1. hexagonal SrMgCu (P-62m): r2SCAN meta-GGA ΔHf -0.03 eV/atom
2. Ba5Al5Sn (P-6m2): r2SCAN meta-GGA ΔHf -0.44 eV/atom
3. K3NaZr2O6 (C2/m): r2SCAN meta-GGA ΔHf -2.75 eV/atom
4. SrFeSbO5 (C2/c): r2SCAN+U ΔHf -2.18 eV/atom